| Compound | Symmetry | System | Functional | Remark | Result |
|---|---|---|---|---|---|
| tetragonal Ta₃Mo₂Fe(101) surface | P4/mmm | 9.0 Å thick film | r2SCAN | - | density of electronic states g(E) within roughly 0.2 eV on either side of the Fermi level 0.800 states/eV per atom; spin polarisation in the vicinity of the Fermi level -5.09 %; maximum local spin moment 2.243 μB |
| triclinic TaWS₃Te | P1 | neutral antisite W on the Ta sublattice (6-fold site), 24 atoms/cell | MVS | - | density of electronic states g(E) within roughly 0.4 eV on either side of the Fermi level 0.339 states/eV per atom |
| monoclinic In₂Ga₆Se₇S | Cm | nanosheet, 1-layer | r2SCAN+D3(BJ) | - | E_form -0.63 eV atom⁻¹ |
| rhombohedral Mg₂TeCl₂ | R-3m | substitutional Sb impurity at the Te site, 14.3% Sb substitution | B3LYP | doubtful | cell spin magnetic moment 0.000 μB; maximum local spin moment 0.000 μB |
| rhombohedral Zr₂GaC(11-20) surface | R-3m | 9.9 Å thick film | PBEsol | - | electron work function 3.23 eV |
| tetragonal Hf₄NbN₅(001) surface | I4/m | 9.0 Å thick film | HSE06 | - | electron work function 2.09 eV |
| SnGeSeTe | R3m | (11-20) surface, 8.4 Å film | HSEsol | - | calculated VBM–CBM gap 1.17 eV |
| cubic NiZnAs | F-43m | substitutional In impurity at the Zn site, 1-in-8 replacement | MS-PBEl | - | density of electronic states g(E) within roughly 0.4 eV on either side of the Fermi level 0.376 states/eV per atom |
| orthorhombic V₂MoAl | Ama2 | - | r2SCAN | - | mean atomic volume 14.2 Å³ per atom |
| tetragonal In₄GeS₃ | I4/mmm | - | r2SCAN | - | lattice constant a 5.620 Å; lattice constant c 11.21 Å; crystal density 5.892 g/cm3; average distance from each atom to its closest neighbor 2.792 Å; minimum atomic pair distance r_min 2.774 Å |
| tetragonal Ta₆WMo | I4/mmm | neutral antisite W on the Mo sublattice, 32-atom simulation cell, with respect to the elemental phases | r2SCAN+SOC | doubtful: it includes the strain energy of another functional's geometry | formation energy 0.24 eV |
| monoclinic RhNiCu₂(010) surface | C2/m | 7.7 Å thick film | HSE06 | - | calculated VBM–CBM gap 0.00 eV |
| monoclinic Mg₃PdZn(001) surface | C2/m | 11.3 Å thick film | MS-B86bl | - | density of electronic states g(E) within roughly 0.2 eV on either side of the Fermi level 0.431 states/eV per atom |
| orthorhombic Y₅Ru₂Au | Fmmm | neutral Ar interstitial, 32 atoms/cell | AM05 | - | density of electronic states g(E) within roughly 0.4 eV on either side of the Fermi level 0.790 states/eV per atom |
| GdCu | - | film, in (110) orientation,, thickness of about 12 Å, with substitution of the outermost Cu by Mg | HSE06 | - | magnetization M 3.79 μB/atom |
| orthorhombic TiSbTe | Immm | - | HSE06 | - | density of electronic states g(E) within roughly 0.4 eV on either side of the Fermi level 0.177 states/eV per atom |
| rhombohedral In₃Se(10-10) surface | R-3m | 4.5 Å thick film | PBEsol | doubtful | electron work function 4.25 eV |
| monoclinic InWO₄F | C2/m | substitutional P impurity at the O site (site 1 of 3), 1-in-16 replacement | HSE06 | - | calculated widest gap in the density of states around EF 1.981 eV; calculated E_gap (HOMO-LUMO) 1.981 eV; cell spin magnetic moment 1 μB; maximum local spin moment 0.467 μB |
| hexagonal Ti₄C₂SbP | P-6m2 | substitutional Sn impurity at the Sb site, 1-in-4 replacement | r2SCAN+SOC | - | energy of substitution -0.22 eV |
| orthorhombic Zr₃N₂(010) surface | Immm | 9.0 Å thick film | PBEsol | - | density of electronic states g(E) within roughly 0.2 eV on either side of the Fermi level 0.392 states/eV per atom |
| tetragonal LaMnSi(100) surface | P4/nmm | 4.0 Å thick film | PBEsol | - | magnetization M 0.57 μB/atom |
| tetragonal Ru₄RhAl₅(110) surface | P4/mmm | 8.4 Å thick film | r2SCAN+SOC | doubtful: it includes the strain energy of another functional's geometry | γ_surf 2.40 J/m² |
| α-V₂O₅(100) surface | Pmmn | 8.8 Å thick film | r2SCAN+D3(BJ) | - | E_vac − E_VBM 7.42 eV |
| hexagonal YbAgBi | P6₃mc | substitutional In impurity at the Bi site, 1-in-12 replacement | HSE12 | - | density of electronic states g(E) within roughly 0.4 eV on either side of the Fermi level 0.156 states/eV per atom |
| Ba2CaB2Se2S4 | P-1 | - | PBEsol | - | hole effective mass (harmonic mean over directions) 0.650 m_0; energy relative to the composition-weighted average of Ba₂CaB₂S₆ and Ba₂CaB₂Se₆ in their C2/m forms 4.424 meV atom⁻¹ |
| cubic Nb₆RuIn | Pm-3 | neutral antisite Nb on the Ru sublattice, 32-atom simulation cell, with respect to the elemental phases | HSE06 | doubtful: it includes the strain energy of another functional's geometry | formation energy 0.87 eV |
| monoclinic Sc₄AsSb₂Bi | P2/m | neutral antisite As on the Bi sublattice, 32 atoms/cell | MVS | - | density of electronic states g(E) within roughly 0.4 eV on either side of the Fermi level 0.146 states/eV per atom |
| trigonal In₂AlPAs₂ | P-3m1 | neutral vacancy on the As sublattice, 24 atoms/cell | HSE06 | - | density of electronic states g(E) within roughly 0.4 eV on either side of the Fermi level 0.244 states/eV per atom |
| monoclinic SrPt₂InSb | P2₁/m | - | PBEsol | - | bulk modulus K 98 GPa |
| monoclinic Cs₂Rb₂RhO₄ | Cm | - | HSE06 | - | crystal density 4.730 g/cm3; average distance from each atom to its closest neighbor 2.342 Å; lattice constant a 10.14 Å; lattice parameter b 6.635 Å; lattice constant c 6.673 Å; lattice angle β of the conventional cell 109.2 ° |
| K2PdH6 | Fm-3m | - | WC | - | longitudinal sound speed in the polycrystalline material 3.444 km/s; transverse sound velocity vt of the polycrystalline aggregate 1.936 km/s; Debye temperature derived from elastic moduli 262.4 K |
| tetragonal CrFeNi₆ | P4/mmm | neutral antisite Fe on the Cr sublattice, 32 atoms/cell | PBEsol+DMFT | - | maximum PM-phase persistent d-shell moment 2.777 μB; largest instantaneous d-shell magnetic moment 3.270 μB |